Calculated properties

compound & case & theory & remark & result \\
\hline
reduced-density amorphous InGaZnO$_{4}$ (ρ = 5.53 g cm⁻³) & O atom (bonded to 1 In and 3 Ga; 2.78 Å from the defect) at an O vacancy with one H 2.7 Å away (charge -1; as H on metal; the missing O was bonded to 1 Ga and 2 Zn; the metals nearest to the vacant site are Ga at 1.4 Å, Zn at 1.8 Å, Ga at 2.9 Å, Zn at 3.4 Å and Ga at 3.7 Å) & HSE06 on r2SCAN geometries & such values missed their lab check; a learned potential made the glass; metals trap two of the electrons, and in HSE06 such forms are almost never as stable as charge +1 & ¹⁷O quadrupole coupling constant (C_Q) 2.72 MHz \\
shorted thin-film capacitor of wurtzite-structured Al$_{0.67}$Sc$_{0.33}$N(0001) with Ti-terminated TiN(111) as top and bottom electrodes & 8 cation planes thick, ordered alloy with zigzag chains of the rarer cation, rock-salt TiN strained to fit the film, single domain, with Si in place of all the outermost cations at its top interface, polarized away from the top interface & PBEsol on r2SCAN+rVV10 geometries & the same calculation in HSE06 missed its lab check; the electrode is strained by up to 5.6%; an interface reacted; carriers spilled into the film in r2SCAN+rVV10, so barriers and fields reflect a pinned band edge, not the interface & electron barrier Φ$_{e}$ at the interface with negative bound polarization charge -0.45 eV; Schottky barrier for electrons Φ$_{Bn}$ (P toward the contact) 1.63 eV; hole Schottky barrier height with polarization pointing away from the interface 3.49 eV; E$_{F}$ − E$_{V}$ at the interface that the polarisation points towards 1.41 eV \\